First-principles data

## oxygen vacancy, low-density amorphous InGaZnO4, 5.53 g/cc, 168-atom sample no. 5
HISS results
remark: a learned potential made the glass; not checked against measurements; corrected for the glass's own relaxation
thermodynamic (+2/0) level measured downwards from the conduction band minimum, with the site optimized separately for each charge state: 0.07 eV